Crystal, System, Theory, Remark, Ga 1s XPS binding energy shift (initial-state approximation) referenced to the mean of all Ga sites in the defect-free film [eV], "ΔE_B(Ga 1s, initial state) with respect to the same site in the defect-free cell [eV]"
amorphous InGaZnO₄ quenched at 3 K/ps, "Ga atom (bonded to 4 O; 3.15 Å from the defect) at an O vacancy (charge +2; the missing O was bonded to 2 In and 1 Ga; nearest metals In at 2.5 Å, In at 2.6 Å, Ga at 2.6 Å, Ga at 3.2 Å and Zn at 3.2 Å)", r²SCAN, "not checked against measurements; a learned potential made the glass; without the cell's charged background, about 0.2 eV higher per unit of positive charge; with the core hole its sign may differ", 0.06, 0.18